Simulation summary

trigonal Mg8S5Se3 (space group P3m1) by HSE06@PBE -> calculated energy gap 3.6 eV